Calculated properties

| Compound | Case | Method | Shortest bond from adsorbate N to surface Hf [Å] | Minimum H-bond length, adsorbate N-H···O (H···acceptor distance) [Å] | Maximum change in C–N bond length upon adsorption [Å] | Maximum change in N–H bond length upon adsorption [Å] |
|---|---|---|---|---|---|---|
| tBuNH2 adsorbed on bare monoclinic HfO2(-111) | molecular adsorption, coverage 0.76 nm⁻² | r2SCAN+rVV10 | 2.36 | 2.02 | 0.024 | 0.017 |